* gas-phase reaction AsH2(OMe) → AsH + MeOH: transition-state theory on PBE0-D3(BJ) (remark: not checked against measurements; the products need a change of spin) lg(k∞/s⁻¹) at T = 200 °C -9.4, lg(k∞/s⁻¹) at T = 300 °C -5.4, lg(k∞/s⁻¹) at T = 400 °C -2.5
* gas-phase reaction CdEt2 → CdHEt + C2H4: transition-state theory on CCSD(T)//PBE0-D3(BJ) (remark: not checked against measurements) lg(k∞/s⁻¹) at T = 200 °C -10.9, lg(k∞/s⁻¹) at T = 300 °C -6.7, lg(k∞/s⁻¹) at T = 400 °C -3.7
* gas-phase reaction La(NHMe)3 → LaH(NHMe)2 + HN=CH2: transition-state theory on ωB97M-V//PBE0-D3(BJ) (remark: not checked against measurements; the saddle lies below the separated products) lg(k∞/s⁻¹) at T = 200 °C -3.5, lg(k∞/s⁻¹) at T = 300 °C 0.4, lg(k∞/s⁻¹) at T = 400 °C 3.1
* gas-phase reaction TaCl4(NHEt) → TaCl4(NH2) + C2H4: transition-state theory on ωB97M(2)//PBE0-D3(BJ) (remark: not checked against measurements) lg(k∞/s⁻¹) at T = 200 °C -16.6, lg(k∞/s⁻¹) at T = 300 °C -11.2, lg(k∞/s⁻¹) at T = 400 °C -7.4
* gas-phase reaction Zn(OtBu)2 → Zn(OH)(OtBu) + Me2C=CH2: transition-state theory on r2SCAN-D4//PBE0-D3(BJ) (remark: not checked against measurements) lg(k∞/s⁻¹) at T = 200 °C -10.9, lg(k∞/s⁻¹) at T = 300 °C -6.5, lg(k∞/s⁻¹) at T = 400 °C -3.4
* gas-phase reaction Sb(NiPr2)3 → SbH(NiPr2)2 + iPrN=CMe2: transition-state theory on ωB97M-V//PBE0-D3(BJ) (remark: not checked against measurements) lg(k∞/s⁻¹) at T = 200 °C -12.4, lg(k∞/s⁻¹) at T = 300 °C -7.8, lg(k∞/s⁻¹) at T = 400 °C -4.7
* gas-phase reaction BiH2Et → BiH + C2H6: transition-state theory on ωB97M-V//PBE0-D3(BJ) (remark: not checked against measurements; a structure keeps a stray imaginary mode; the products need a change of spin) lg(k∞/s⁻¹) at T = 200 °C -3.0, lg(k∞/s⁻¹) at T = 300 °C -0.1, lg(k∞/s⁻¹) at T = 400 °C 1.9
* gas-phase reaction Hf(NiPr2)(OMe)3 → Hf(NHiPr)(OMe)3 + propene: transition-state theory on ωB97M-V//PBE0-D3(BJ) (remark: not checked against measurements) lg(k∞/s⁻¹) at T = 200 °C -18.1, lg(k∞/s⁻¹) at T = 300 °C -12.6, lg(k∞/s⁻¹) at T = 400 °C -8.7
* gas-phase reaction Ga(NEt2) → Ga(NHEt) + C2H4: transition-state theory on CCSD(T)//PBE0-D3(BJ) (remark: not checked against measurements; a lower saddle may have been missed) lg(k∞/s⁻¹) at T = 200 °C -17.1, lg(k∞/s⁻¹) at T = 300 °C -11.7, lg(k∞/s⁻¹) at T = 400 °C -7.9
* the gas-phase reaction ZnH(OMe) → ZnH2 + HCHO: transition-state theory on CCSD(T)//PBE0-D3(BJ) (remark: not checked against measurements) lg(k∞/s⁻¹) at T = 200 °C -4.3, lg(k∞/s⁻¹) at T = 300 °C -1.2, lg(k∞/s⁻¹) at T = 400 °C 1.0
* gas-phase reaction ZnMe(OEt) → ZnMe(OH) + C2H4: transition-state theory on PBE0-D3(BJ) (remark: not checked against measurements) lg(k∞/s⁻¹) at T = 200 °C -14.1, lg(k∞/s⁻¹) at T = 300 °C -9.3, lg(k∞/s⁻¹) at T = 400 °C -5.8
* gas-phase reaction Y(iBu)3 → YH(iBu)2 + Me2C=CH2: transition-state theory on ωB97M-V//PBE0-D3(BJ) (remark: not checked against measurements; the saddle lies below the separated products) lg(k∞/s⁻¹) at T = 200 °C 6.3, lg(k∞/s⁻¹) at T = 300 °C 7.6, lg(k∞/s⁻¹) at T = 400 °C 8.4
* gas-phase reaction SnCl3(NEt2) → SnHCl3 + EtN=CHMe: transition-state theory on r2SCAN-D4//PBE0-D3(BJ) (remark: not checked against measurements) lg(k∞/s⁻¹) at T = 200 °C -9.4, lg(k∞/s⁻¹) at T = 300 °C -5.4, lg(k∞/s⁻¹) at T = 400 °C -2.6
* gas-phase reaction Sn(nPr)Cl3 → SnHCl3 + propene: transition-state theory on CCSD(T)//PBE0-D3(BJ) (remark: not checked against measurements) lg(k∞/s⁻¹) at T = 200 °C -19.8, lg(k∞/s⁻¹) at T = 300 °C -14.0, lg(k∞/s⁻¹) at T = 400 °C -9.9
* gas-phase reaction SiH3(NHMe) → SiH4 + HN=CH2: transition-state theory on ωB97M(2)//PBE0-D3(BJ) (remark: not checked against measurements) lg(k∞/s⁻¹) at T = 200 °C -25.9, lg(k∞/s⁻¹) at T = 300 °C -19.1, lg(k∞/s⁻¹) at T = 400 °C -14.4
* gas-phase reaction Mo(NMe2)5 → MoH(NMe2)4 + MeN=CH2: transition-state theory on ωB97M-V//PBE0-D3(BJ) (remark: not checked against measurements) lg(k∞/s⁻¹) at T = 200 °C 0.0, lg(k∞/s⁻¹) at T = 300 °C 2.4, lg(k∞/s⁻¹) at T = 400 °C 4.0